Simulation summary

* ZnMoN$_{2}$ (P3m1, No. 156): HISS (remark: doubtful: it includes the strain energy of another functional's geometry) energy relative to the P63/mmc order 612.3 meV/atom
* ScNbN$_{2}$ (P$\bar{6}$m2, No. 187): DFT-LDA (remark: doubtful: it includes the strain energy of another functional's geometry) energy relative to the P63/mmc order 177.8 meV/atom
* LiTaO2 (P3m1), P3m1 order with 38% unlike pairs: AM05 (remark: doubtful: it includes the strain energy of another functional's geometry) energy relative to the P63/mmc order 297.2 meV/atom
* Sc$_{2}$GeTe (P$\bar{3}$m1, No. 164): DFT-LDA (remark: doubtful: it includes the strain energy of another functional's geometry) energy relative to the P63/mmc order 145.1 meV/atom